Computed values

At the PBE0-D3(BJ) level, gaseous SnCl3(NH2) shows a shortest Sn-Cl distance, centre to ligand of 2.297 Å, a d_max(Sn-Cl), center to ligand of 2.312 Å, a d(Sn-N), centre to ligand of 1.997 Å, an IAO partial charge of the central Sn atom of 1.38 e and a q_Bader(Sn), central atom of 2.09 e.
According to ωB97X-D3(BJ), gaseous SnCl3(dmae)⁺ (doublet, rearranged, cation of: trichloro(2-dimethylaminoethoxo)tin) has a distance between the closest pair of tin and chlorine atoms of 2.254 Å, a R_Sn–O of 1.959 Å and a R_Sn–N of 4.362 Å.
At the ωB97X-D3(BJ) level, gaseous SnCl4(PMe3) (name: tetrachloro(trimethylphosphine)tin) shows a shortest central atom–ligand distance d(Sn–Cl) of 2.321 Å, a max. central atom-ligand distance d(Sn-Cl) of 2.352 Å, a R_Sn–P of 2.567 Å, a minimum Cl-Sn-Cl angle of 95 degrees, a max. bond angle Cl-Sn-Cl of 119 degrees and a smallest angle between Sn–Cl and Sn–P bonds at the same Sn atom of 85 degrees.
At the ωB97X-D3(BJ) level, gaseous SnCl3(NC4H8)⁻ (doublet, anion of: trichloro(pyrrolidino)tin) shows a shortest central atom–ligand distance d(Sn–Cl) of 2.430 Å, a max. central atom-ligand distance d(Sn-Cl) of 2.509 Å, a R_Sn–N of 2.040 Å, a minimum Cl-Sn-Cl angle of 104 degrees, a max. bond angle Cl-Sn-Cl of 148 degrees and a smallest angle between Sn–Cl and Sn–N bonds at the same Sn atom of 96 degrees.